First-principles data

Formula, Space group, Case, Theory, Remark, Total magnetic moment per atom [μB/atom]
TaFeIr2, I-4m2, -, MS-B86bl, not the ground state, 0.61
ScNb2Mn3, P4/mmm, -, HSE12s, "doubtful: the run may have ended in a false, metastable or unconverged electronic or spin state", 0.59
Co4RhTi, "F-43m, cubic", -, r2SCAN meta-GGA, doubtful, 1.13
VTe2, R3m, -, PBEsol+SOC, -, 0.29
RhNiF6, "R-3, rhombohedral", "(0001) biaxial strain, ε∥ = +2.4%, ε⊥ = 0", sX-LDA, -, 0.38
BiRh4Nb4Sb3, "P-43m, cubic", -, HSE06 hybrid DFT, -, 0.33
Mn2LiIO6, "R3, rhombohedral", -, r2SCAN meta-GGA, -, 0.20
Co5Ti, "Cmmm, orthorhombic", -, r2SCAN+rVV10, doubtful, 1.15